Simulation summary

Hf4C3O (Cmmm) by r²SCAN+rVV10 => E_f -1.62 eV per atom
BaSrCa2Sb2O (I4mm, No. 107) by rSCAN => mean atomic volume 29.3 Å³ per atom
Ba2SrSeO6 (Fm-3m, No. 225) by r2SCAN meta-GGA => ρ 6.048 g/cm3, avg. NN distance rNN 2.103 Å, a-axis lattice constant 8.387 Å, average distance from the Sr site to its 6 nearest neighbors 2.380 Å
ordered In0.25Al0.5Ga0.25As0.5Sb0.5 (Pm, No. 6), +0.75% biaxial strain parallel to (010) by DFT (PBEsol) => ΔE vs. the undeformed cell 1.069 meV atom⁻¹, mean in-plane stress σ∥ (positive = tensile) 0.809 GPa
NbRuB (P-62m, No. 189) by MS1 => density of states within about 0.2 eV of the Fermi energy 0.602 states/eV per atom
SrHfO3 (C2/m, No. 12) by PET-OMat-S (machine-learned potential) => lattice thermal conductivity (κxx + κyy + κzz)/3 at 300 K 5.288 W/m·K, orientation-averaged phonon thermal conductivity at 300 K for isotopically pure material 5.299 W/m·K; vs observed: SrHfO3 (orthorhombic perovskite, Pnma): thermal conductivity 5.2 W/(m K) (polycrystal, 298 K, corrected to full density)
Ti5Cu (Cmmm, No. 65), lattice fixed to that of V5Cu by optB88-vdW => density of states within about 0.2 eV of the Fermi energy 1.498 states/eV per atom
VZn3 (P63/mmc, No. 194) by DFT (PBEsol) => softest optical mode frequency at q = 0 (negative if unstable) 109.6 cm⁻¹